DFT results

[HSE06-D3(BJ)//r²SCAN+rVV10] non-crystalline Si₃N₄ with 4.3 surface NH₂ and 4.3 surface NH per square nanometer, reaction Ru(PhEt)(Et-chd) → Ru(PhEt)* + Et-chd (Ru(PhEt)(Et-chd) = (1-ethyl-1,4-cyclohexadiene)(ethylbenzene)ruthenium) at a full inhibitor layer of acetic acid (bound by AcOH + NH2* → C2H3O2* + NH3; 4.3 per nm²), A = 1.16 nm² per cell (remark: not checked against measurements; from a constrained structure, not a true saddle; its edge-sharing tetrahedra may be unusually reactive; one patch of a glass that a learned potential made; the products lie above the transition state; the slab has a lower form): TS energy relative to separated reactants = 1.77 eV, transition-state energy difference between the inhibited and uninhibited surfaces (inhibited − uninhibited, each at its best site) = 0.95 eV
[DFT-r2SCAN] a-In-Ga-O (cation ratio In:Ga = 1:5), Ga atom (bonded to 5 O at 1.85 to 2.07 Å) (the lower in coupling of 2 such), defect-free quenched configuration #1 (remark: such values missed their lab check; a learned potential made the glass): ⁷¹Ga quadrupolar coupling constant C_Q = -21.8 MHz, asymmetry parameter of the nuclear quadrupole interaction = 0.87
[r²SCAN+rVV10//rev-vdW-DF2] CH₃C(CH)N* + O* → CH₃C(C)N* + OH* step on the (321) surface of Mo (remark: not checked against measurements): reaction energy for separately adsorbed reactants and products = 0.48 eV
[DFT-PBEsol] wurtzite-structure AlN with 4.17% of its cation sites occupied by Y, fully relaxed, single Al₄₆Y₂N₄₈ SQS: basal-plane static dielectric constant at fixed strain = 8.63, κ_33 (static, fixed strain) = 10.31